First-principles data

[r2SCAN+rVV10//rev-vdW-DF2] an adlayer of atomic Ni on Al/Ni-terminated NiAl(110), 0.94 nm² cell (remark: not checked against measurements; lies above a mixture of thinner and denser layers in rev-vdW-DF2; may include the slab's own magnetism; the program warned about an electronic state): E_f per adsorbate at 10.7 nm⁻² (average, referenced to bulk Ni) = 0.53 eV, E_f per adsorbate at 14.9 nm⁻² (average, referenced to bulk Ni) = 0.37 eV
[r2SCAN+rVV10//rev-vdW-DF2] an adlayer of atomic Cl on Si/Ti-terminated C54-TiSi2(131) (axes a < b < c), 1.11 nm² cell (remark: not checked against measurements; the surface itself rearranges; at best metastable in rev-vdW-DF2; a forced packing, past saturation): average formation energy per adsorbate with respect to Cl2 gas, 11.8 adsorbates/nm² = -1.75 eV
[optB88-vdW//rev-vdW-DF2] adlayer of Me-amd on Si-terminated CoSi2(111), 1.49 nm² cell, Me-amd: N,N'-dimethylacetamidinate (remark: not checked against measurements): adlayer energy of formation normalized per adsorbate, 0.7 adsorbates per nm², reference gases CH4, NH3 and H2 = 2.88 eV, adlayer energy of formation normalized per adsorbate, 1.3 adsorbates per nm², reference gases CH4, NH3 and H2 = 3.01 eV, adlayer energy of formation normalized per adsorbate, 2.0 adsorbates per nm², reference gases CH4, NH3 and H2 = 3.07 eV, adlayer energy of formation normalized per adsorbate, 2.7 adsorbates per nm², reference gases CH4, NH3 and H2 = 3.17 eV, adlayer energy of formation normalized per adsorbate, 3.4 adsorbates per nm², reference gases CH4, NH3 and H2 = 3.31 eV
[RPBE//rev-vdW-DF2] SiF-covered Si-terminated PtSi(011) (cell axes b < a < c), 1.58 nm² cell (remark: not checked against measurements): adlayer energy of formation normalized per adsorbate, 0.6 adsorbates per nm², reference gases HF, SiH4 and H2 = -1.00 eV, adlayer energy of formation normalized per adsorbate, 2.5 adsorbates per nm², reference gases HF, SiH4 and H2 = -1.13 eV, adlayer energy of formation normalized per adsorbate, 7.6 adsorbates per nm², reference gases HF, SiH4 and H2 = -1.05 eV, adlayer energy of formation normalized per adsorbate, 10.1 adsorbates per nm², reference gases HF, SiH4 and H2 = -0.93 eV, adlayer energy of formation normalized per adsorbate, 11.4 adsorbates per nm², reference gases HF, SiH4 and H2 = -0.73 eV, adlayer energy of formation normalized per adsorbate, 12.0 adsorbates per nm², reference gases HF, SiH4 and H2 = -0.65 eV